DFT results

We ran MACE-MPA-0 (machine-learned potential) on tetragonal La-Mg-Cu compound LaMg2Cu2 [I4/mmm, No. 139] and found that its lowest ω_opt(Γ) (< 0 if imaginary) is 78.81 1/cm.
When orthorhombic Co4Al2InGe (cobalt aluminum indium germanide) [Pmmm, No. 47] is calculated with DFT (r2SCAN), the magnetic moment per atom is 0.3 Bohr magnetons per atom.
When orthorhombic Pt-Ag compound PtAg2 [Cmcm, No. 63] is calculated with EAM (force field), the volume is 16 Å^3/atom.
We ran DFT (r2SCAN) on MgCd2BeS4 [Pm] and found that its low-frequency dielectric constant is 9.